First-principles data

| formula | space group | theory | 1D u_rms(Sr) at 0 K [angstrom] | 1D u_rms(C) at 0 K [angstrom] | 1D u_rms(N) at 0 K [angstrom] |
|---|---|---|---|---|---|
| Sr₄(CN₂)N₂ | Pnma | r²SCAN | 0.042 | 0.064 | 0.072 |